First-principles data

C₆H₆ adsorbed on Ru(101̄1) (A = 1.59 nm²) was studied in optB88-vdW//rev-vdW-DF2 (remark: not checked against measurements; a forced packing, past saturation), where its mean adsorption energy per adsorbate (negative if bound) (3.2 per nm²) equals -1.41 eV.
Within r2SCAN+rVV10//rev-vdW-DF2, NH₃ adsorbed on Rh(211) (A = 1.07 nm²) (remark: at best metastable in rev-vdW-DF2; the slab's lower magnetic state isn't used) is found to have a mean adsorption energy per adsorbate (negative if bound) (8.4 per nm²) of -0.74 eV and a mean adsorption energy per adsorbate (negative if bound) (9.4 per nm²) of -0.65 eV.